CdSe, (110) film, about 9 Å thick, with Te for the outermost Se
functional: LDA
VBM depth below vacuum: 5.4 eV

WMoSe3Te, sheet
functional: PBEsol
remark: doubtful
EA: 3.9 eV

vanadium dioxide, thin (100)-oriented layer, ~11 Å thick, outermost O replaced by Se
functional: RPBE
near-Fermi-level density of states (DOS, window half-width ≈ 0.2 eV): 0.472 states/eV per atom
spin polarisation near the Fermi level: 79.40 %
highest spin moment of any atom: 1.320 μB

trigonal NbMoSSe$_{3}$ (space group P3m1, trigonal)
functional: r2SCAN+rVV10
near-Fermi-level density of states (DOS, window half-width ≈ 0.4 eV): 0.395 states/eV per atom

rhombohedral sodium bismuth sulfide (space group R$\bar{3}$m, rhombohedral)
functional: MACE-MPA-0 (machine-learned potential)
enthalpy of formation: -0.8 eV/atom

D019 Ti$_{3}$In
functional: PBE+SOC
remark: doubtful
near-Fermi-level density of states (DOS, window half-width ≈ 0.2 eV): 0.853 states/eV per atom

monoclinic Os$_{4}$Cd$_{3}$Si$_{3}$ (space group C2/m, monoclinic), neutral cadmium antisite on the osmium site (next to 5 Cd, 4 Os and 4 Si), 30-atom cell, μ$_{i}$ = μ$_{i}$(pure element)
functional: PBEsol
formation enthalpy: -0.1 eV

HfZrN2 (space group P-6m2), (11-20) surface, 7.9 Å film
functional: PBEsol
surface energy σ: 2.8 J/m2

Zn2SSe (space group R3m), neutral S vacancy, 28-atom cell, from the pure elements
functional: PBE
remark: doubtful: it includes the strain energy of another functional's geometry
formation enthalpy: 3.3 eV

monoclinic Tl$_{3}$AsSe$_{2}$S (space group Cm, monoclinic)
functional: r2SCAN
mean nearest-neighbour distance of Se: 2.412 Å
mean nearest-neighbour distance of S: 2.241 Å

SnO (space group Pmn21), sheet, 2 layers
functional: LDA
VBM depth below vacuum: 5.4 eV
measured: SnO (P4/nmm): ionisation energy 4.65 eV (film, p-type, measured in air, photoelectron spectroscopy in air)

monoclinic MgCd$_{2}$Zn$_{3}$O$_{6}$ (space group Cm, monoclinic), substitutional tin on the cadmium site (site 2 of 2), 1-in-6 replacement
functional: revPBE+D3(BJ)
remark: doubtful: it includes the strain energy of another functional's geometry
ΔE$_{sub}$: -0.6 eV

(10$\bar{1}$0)-oriented hexagonal NaBaP surface (space group P$\bar{6}$2m, hexagonal), 20.4 Å thick film
functional: B3LYP
EA: 1.3 eV

tetragonal Al$_{2}$AsSb (space group P$\bar{4}$m2, tetragonal)
functional: PBEsol
lattice parameter along the a axis: 4.188 Å
unit-cell edge length c: 5.931 Å

rhombohedral NbVC$_{2}$ (space group R$\bar{3}$m, rhombohedral), neutral missing vanadium atom, 28-atom cell, μ$_{i}$ = μ$_{i}$(pure element)
functional: PBEsol
formation enthalpy: 5.1 eV

AuCu2Sn (space group Amm2)
functional: BLYP
near-Fermi-level density of states (DOS, window half-width ≈ 0.4 eV): 0.299 states/eV per atom

WMoO6 (space group Pmn21), sheet, 2 layers
functional: rev-vdW-DF2
conduction-band effective mass: 0.49 m_0

(11$\bar{2}$0)-oriented rhombohedral B$_{4}$N$_{2}$AsP surface (space group R3m, rhombohedral), 4.5 Å thick film
functional: SevenNet-0 (machine-learned potential)
surface energy σ: 0.1 J/m2

tetragonal Zr$_{2}$CN (space group P4/mmm, tetragonal), substitutional boron on the nitrogen site, 1-in-8 replacement
functional: PBE
near-Fermi-level density of states (DOS, window half-width ≈ 0.4 eV): 0.217 states/eV per atom

MgSiO3 (space group C2/m), (100) surface, 15.5 Å film
functional: PBEsol
EA: 3.3 eV

trigonal In$_{2}$Ga$_{3}$AlN$_{6}$ (space group P3m1, trigonal), substitutional phosphorus on the nitrogen site (site 6 of 6), 1-in-24 replacement
functional: MACE-MPA-0 (machine-learned potential)
ΔE$_{sub}$: 1.9 eV

triclinic In$_{3}$GaTe$_{4}$ (space group P$\bar{1}$, triclinic)
functional: PBEsol
remark: without LO-TO splitting
top zone-centre optical mode: 129 cm⁻¹

(110)-oriented orthorhombic Al$_{2}$Cu surface (space group Immm, orthorhombic), 9.0 Å thick film
functional: LDA
theoretical VBM–CBM gap: 0.0 eV
measured: bulk Al2Cu (Al2Cu type, I4/mcm): band gap 0 eV (a metal, no gap)

(001)-oriented orthorhombic Ru$_{2}$Pt surface (space group Immm, orthorhombic), 16.5 Å thick film
functional: PBE
near-Fermi-level density of states (DOS, window half-width ≈ 0.2 eV): 1.345 states/eV per atom